Simulation summary

ZrTaNbIr (space group No. 216); r2SCAN; per-atom electron population of the occupied Ir(5d) states: 7.8; mean energy of the filled iridium 5d states measured from the Fermi level: -3.43 eV
Ti4Mo2Si5 (space group No. 72); r2SCAN; distance between the nearest molybdenum and silicon atoms: 2.43 Å; nearest-neighbour spacing d(Si–Si): 2.47 Å; nearest-neighbour spacing d(Ti–Ti): 2.51 Å; distance between the nearest titanium and silicon atoms: 2.53 Å
Sc5CoRu4 (space group P4/mmm); r2SCAN; mean Bader effective charge QB of Sc: 1.47 e; mean Bader effective charge QB of Co: -1.26 e; mean Bader effective charge QB of Ru: -1.52 e
Ag3Cr3TiS8 (space group No. 8); r2SCAN; hole effective mass along b: 0.34 m_0; hole effective mass at 2 degrees from the direction perpendicular to the ab plane: 0.97 m_0; hole effective mass at 2° from the a axis: 2.4 m_0